* PtAl5 (space group P-3m1): r2SCAN+SOC density of states within about 0.2 eV of the Fermi energy 0.362 states/eV per atom
* tetragonal CrGeZr (space group No. 139): BEEF-vdW (remark: not the ground state; doubtful: it includes the strain energy of another functional's geometry) formation energy per atom -0.44 eV per atom
* monoclinic Ag3Cd (space group No. 12): DFT (r2SCAN) formation energy per atom -0.04 eV per atom
* trigonal OSc6 (space group No. 162): MS1 density of states within about 0.2 eV of the Fermi energy 1.453 states/eV per atom